Q: What does r2SCAN+rVV10 give for C14H8Ag2N8 (P-1)?
A: The hydrogen 1s occupation number per atom is 0.7 and the H 1s-band center vs. VBM (occupied states) is -6.43 eV.

Task: estimate the DFT (r2SCAN) result for ZrCo4In (F-43m).
Answer: bulk modulus (K) 142 GPa